First-principles data

Crystal  Symmetry  Functional  Remark  ΔE$_{f}$ [eV per atom]
ordered In$_{0.25}$Al$_{0.75}$P  Cm  GAM  -  0.0
NaLaOsH$_{6}$  F$\bar{4}$3m  r2SCAN  -  -0.6
ordered GaSe$_{0.75}$S$_{1.25}$  P1  PBEsol  -  -0.5
LaInSe2  R3m  LDA  doubtful: it includes the strain energy of another functional's geometry  -1.2
Nb$_{3}$TiRh$_{2}$  P4mm  PBEsol  -  -0.3
La$_{2}$SbTe  R$\bar{3}$m  SG4  -  -1.5
Cd$_{3}$SnS$_{3}$Se  R3m  r2SCAN  -  -0.6
Al$_{5}$N$_{2}$As$_{3}$  R3m  LAK  doubtful: it includes the strain energy of another functional's geometry  -0.5